crystal & space group & theory & remark & E_form [eV per atom] \\
\hline
Sr2CaGa3Si3H3 & R3 & PBEsol & - & -0.46 \\
YLuSi2O7 & C2 & MS2 & doubtful: it includes the strain energy of another functional's geometry & -3.41 \\